{"formula": "Nb2PtPd", "sg": "P4/mmm", "xc": "rSCAN", "remark": "doubtful", "avg. Fermi velocity v_F [10⁵ m/s]": 5.188}
{"formula": "AgAuIn2", "sg": "P4/mmm", "case": "at 10 GPa", "xc": "HSE12", "remark": "doubtful", "avg. Fermi velocity v_F [10⁵ m/s]": 12.11}